Computed values

PET-MAD-S 1.6 (machine-learned potential) gives TaRu$_{5}$ [P4/mmm, No. 123] a formation energy of 0.07 eV atom⁻¹.